First-principles data

With r2SCAN, we obtain for F7K7Ni4S2 (Cmmm) an average volume per atom of 18.4 A^3/atom.
With r2SCAN, we obtain for Li4Mn2P2S (P4/nmm) an average volume per atom of 16.1 A^3/atom.
Calculations on B2Li3O6Sc (P21/c) with r2SCAN yield an ε_elec from r2SCAN of 2.97.
Calculations on chromium(III) fluoride (Cmcm) with r2SCAN+U yield an average volume per atom of 13.8 A^3/atom.